Calculated properties

Q: What does WC give for HfNbRuZn in I4/mmm?
A: The electronic DOS in a window of about ±0.2 eV centered on the Fermi energy is 0.803 states/eV per atom.

Task: estimate the HSE12s result for tetragonal BaRhAl4Si2 in #123.
Answer: electronic DOS in a window of about ±0.2 eV centered on the Fermi energy 0.212 states/eV per atom

Task: estimate the GGA-PBEsol result for orthorhombic Nb3B4 in #71.
Answer: electronic DOS in a window of about ±0.2 eV centered on the Fermi energy 0.288 states/eV per atom

Q: What does GGA-PBEsol give for Ta2TiSi2C5 in P3m1 (-4.5% biaxial strain in the (11-20) plane, other dimensions held)?
A: The electronic DOS in a window of about ±0.2 eV centered on the Fermi energy is 0.321 states/eV per atom, the strain energy is 81.97 meV atom⁻¹ and the avg. in-plane stress (+ = tension) is -25.77 GPa.